Simulation summary

Thiophene adsorbed on amorphous SiO2 with 4.1 OH per nm² (1.45 nm² cell, gas at 10 Pa) was studied in transition-state theory on rev-vdW-DF2//r²SCAN+rVV10 (remark: not checked against measurements; one patch of a glass that a learned potential made; the reference surface relaxed to a lower form; the slab has a lower form), where its log10 of the equilibrium fractional coverage by the intact molecule at 250 °C, ignoring reactions equals -6.3.
Within transition-state theory on optB88-vdW//r²SCAN+rVV10, (cyclopentadienyl)tris(dimethylamido)hafnium adsorbed on a full inhibitor layer of 3-hexyne (bound by hexyne → C6H9* + ½ H2; 3.4 per nm²), less one molecule per cell, on bare W(110) slab (1.48 nm² cell, gas at 10 Pa) (remark: not checked against measurements; with estimated vibrations) is found to have a log10 of the equilibrium fractional coverage by the intact molecule at 250 °C, ignoring reactions of -8.3.
Tetraisopropoxohafnium adsorbed on a full inhibitor layer of acetylacetone (enol) (bound by Hacac + NH2* → C5H7O2* + NH3; 3.4 per nm²) on amorphous Si3N4 with 4.3 NH2 and 4.3 NH per nm² (1.16 nm² cell, gas at 10 Pa) was studied in transition-state theory on optB88-vdW//r²SCAN+rVV10 (remark: not checked against measurements; crowded by its periodic images; one patch of a glass that a learned potential made; the slab has a lower form; with estimated vibrations), where its log10 of the equilibrium fractional coverage by the intact molecule at 250 °C, ignoring reactions equals -3.3.
Within transition-state theory on r²SCAN+rVV10, H2 adsorbed on amorphous HfO2 surface with 6.7 OH groups per nm² following the reaction MoOCl4 → MoOCl3* + Cl* (1.19 nm² cell, gas at 10 Pa) (remark: not checked against measurements; one patch of a glass that a learned potential made; the precursor's own reaction is doubtful; the reference surface relaxed to a lower form) is found to have a log10 of the equilibrium fractional coverage by the intact molecule at 250 °C, ignoring reactions of -6.7.